1. Sr<sub>2</sub>LaY (P4mm, No. 99): DFT (r2SCAN) plasma frequency 1.60 eV, rms Fermi velocity 2.48 ×10⁵ m/s, resistivity times mean free path 51.2 ×10⁻¹⁶ Ω m², lowest plasma frequency 0.70 eV, highest plasma frequency 1.89 eV, resistivity times mean free path along best axis 37.1 ×10⁻¹⁶ Ω m²
2. MnPt6Zn (P4/mmm): DFT (r2SCAN) quadrupole coupling size (Zn) 0.419 MHz, highest NQR line (Zn) 0.126 MHz
3. K<sub>5</sub>Ti<sub>3</sub>F<sub>14</sub> (P4/mnc, No. 128): r2SCAN+U hole mass (in the ab plane) 42 m_e
4. Sr2Au3Sn (Pmm2): DFT (r2SCAN) field gradient Vzz (Sn) 20.2 ×10²¹ V/m², field gradient's asymmetry (Sn) 0.30
5. Mg<sub>5</sub>Cu<sub>6</sub>Zn (Immm, No. 71): DFT (r2SCAN) nearest neighbours (Cu–Zn) 2.51 Å, nearest neighbours (Mg–Cu) 2.63 Å
6. Ra2Cu(OH)6 (P2_1/c): r2SCAN+U energy above hull 0.0 meV/atom, density 5.90 g/cm³, formation energy with spin-orbit coupling -1.639 eV/atom
7. CrV<sub>2</sub>Te<sub>6</sub> (C2/m, No. 12): r2SCAN+rVV10 mean Bader basin volume (V) 11.4 Å³, mean Bader basin volume (Cr) 11.8 Å³, mean Bader basin volume (Te) 33.9 Å³
8. CsTlFe2Cl8 (C2/m): r2SCAN+U+rVV10 field gradient Vzz (Fe) -1.82 ×10²¹ V/m², field gradient's asymmetry (Fe) 0.24
9. Sr<sub>2</sub>Ca<sub>3</sub>Pd<sub>2</sub> (C2/m, No. 12): DFT (r2SCAN) mean Bader charge (Sr) 1.09 e, mean Bader charge (Ca) 0.91 e, mean Bader charge (Pd) -2.45 e
10. Ba2PtAu (Amm2): DFT (r2SCAN) colour CIELAB (L*) 70, colour CIELAB (a*) 2, colour CIELAB (b*) -3, colour CIELAB (C*) 4
11. Ba<sub>6</sub>SnTe<sub>3</sub>I<sub>2</sub> (C2/m, No. 12): r2SCAN+rVV10 formation energy -1.8 eV/atom
12. Co4Ni4Rh (I4/mmm): DFT (r2SCAN) reflectance (450 nm) 66 %, reflectance (550 nm) 64 %, reflectance (633 nm) 64 %, reflectance (650 nm) 65 %
13. FeSi2 (Cmce): r2SCAN + spin-orbit coupling r2SCAN gap with the coupling 0.95 eV; vs expt.: band gap 0.87 eV (β, pseudo-direct, approximate)
14. Ti2Fe2Ir2InGa (P-4m2): DFT (r2SCAN) mean interband ε2 from 800 to 2500 nm 34
15. C<sub>8</sub>H<sub>7</sub>NO<sub>2</sub>S (P2<sub>1</sub>/c, No. 14): r2SCAN+rVV10 mean Bader basin volume (C) 11.1 Å³, mean Bader basin volume (H) 6.4 Å³, mean Bader basin volume (O) 18.3 Å³, mean Bader basin volume (N) 21.7 Å³, mean Bader basin volume (S) 6.5 Å³
16. Hf<sub>2</sub>Co<sub>2</sub>Sn (P4/mbm, No. 127): DFT (r2SCAN) mean Bader basin volume (Hf) 14.2 Å³, mean Bader basin volume (Co) 16.4 Å³, mean Bader basin volume (Sn) 23.3 Å³
17. CaRu(BO<sub>3</sub>)<sub>2</sub> (R-3, No. 148): DFT (r2SCAN) mean Bader charge (Ca) 1.66 e, mean Bader charge (Ru) 1.98 e, mean Bader charge (B) 2.41 e, mean Bader charge (O) -1.41 e
18. C<sub>2</sub>H<sub>10</sub>F<sub>10</sub>N<sub>2</sub>Np<sub>2</sub> (C2/c, No. 15): r2SCAN+rVV10 net magnetic moment 0.1 μB/atom
19. Zr<sub>2</sub>Ti<sub>2</sub>GaC<sub>3</sub> (P6<sub>3</sub>/mmc, No. 194): DFT (r2SCAN) quadrupole coupling size (Ti) 11.0 MHz, highest NQR line (Ti) 2.35 MHz, field gradient Vzz (Ga) -15.4 ×10²¹ V/m², field gradient's asymmetry (Ga) 0.00, quadrupole coupling size (Ga) 63.5 MHz, highest NQR line (Ga) 31.8 MHz
20. Rb<sub>6</sub>Au<sub>2</sub>BrCl<sub>3</sub> (C2/m, No. 12): r2SCAN+rVV10 mean electron effective mass 0.73 m_e
21. NaMnInF<sub>6</sub> (P4<sub>2</sub>nm, No. 102): hybrid DFT (HSE06) calculated band gap 4.2 eV
22. SnGeSe<sub>2</sub> (P2<sub>1</sub>/m, No. 11): r2SCAN+rVV10 electrons per atom (filled shells, Se 4p) 4.4, band centre from the valence band top (filled shells, Se 4p) -3.08 eV
23. Ho<sub>2</sub>Mo<sub>2</sub>C<sub>3</sub> (C2/m, No. 12): DFT (r2SCAN) electrons per atom (filled shells, Ho 5d) 2.0, electrons per atom (filled shells, Mo 4d) 5.0, band centre from the Fermi level (filled shells, Mo 4d) -3.11 eV, electrons per atom (filled shells, C 2p) 3.2, band centre from the Fermi level (filled shells, C 2p) -3.48 eV
24. Mg<sub>2</sub>AgGa (P4/mmm, No. 123): DFT (r2SCAN) states at the Fermi level per eV per atom of its element (Ag 4d) 0.033, states at the Fermi level per eV per atom of its element (Ga 4s) 0.12, states at the Fermi level per eV per atom of its element (Ga 4p) 0.48
25. Rb3KZn2F9 (P-3m1): DFT (r2SCAN) volume 16 Å³/atom
26. RbTlB<sub>2</sub>Cl<sub>8</sub> (P-3, No. 147): r2SCAN+rVV10 formation energy -1.4 eV/atom
27. IrPS (Pca21): DFT (r2SCAN) hole mass (along a) 0.64 m_e, hole mass (along c) 0.83 m_e, hole mass (along b) 0.98 m_e
28. ErHg<sub>3</sub> (P6<sub>3</sub>/mmc, No. 194): DFT (r2SCAN) plasma frequency 5.43 eV, rms Fermi velocity 7.78 ×10⁵ m/s, resistivity times mean free path 13.6 ×10⁻¹⁶ Ω m², lowest plasma frequency 5.17 eV, highest plasma frequency 5.55 eV, resistivity times mean free path along best axis 13.1 ×10⁻¹⁶ Ω m²
29. In<sub>4</sub>SbS<sub>8</sub> (Cm, No. 8): r2SCAN+rVV10 states at the Fermi level 0.047 per eV per atom
30. BaZn<sub>2</sub>Ge<sub>2</sub> (P4/nmm, No. 129): DFT (r2SCAN) formation energy -0.4 eV/atom
31. RhPt (R-3m): DFT (r2SCAN) colour CIELAB (L*) 92, colour CIELAB (a*) -1, colour CIELAB (b*) 3, colour CIELAB (C*) 4
32. Mg<sub>14</sub>ZnCoO<sub>16</sub> (P4/mmm, No. 123): r2SCAN+U calculated band gap 3.5 eV